Calculated properties

We ran transition-state theory on rev-vdW-DF2//r2SCAN+rVV10 on the reaction SiC4H10* + SiC4H9* + H* → Si2C4H11* + C4H9* at a full inhibitor layer of butylsilane (bound by SiH3(nBu) → SiC4H10* + H2; 6.3 per nm²) on bare ruthenium(0001) (1.57 nm² cell) (remark: r2SCAN+rVV10 missed its lab check on layers' densities and losses; the products may lie far above their lowest places; with estimated vibrations) and found that its log10 of the reverse rate constant in s⁻¹ (250 °C) is 8.8.